Simulation summary

Within WC, AgZnCdAlS₄ (#82) (remark: doubtful: it includes the strain energy of another functional's geometry) is found to have a formation energy referenced to the I4̄2m phases of AgZn₂AlS₄ and AgCd₂AlS₄ of -2.112 meV atom⁻¹.